Calculated properties

vdW-DF3-opt2 predicts that L12 Al₃Li has a cell volume per atom of 16.2 A^3/atom.
HSE06+D3 gives Au₃Hf (Pmmn, orthorhombic) a cell volume per atom of 17.2 A^3/atom.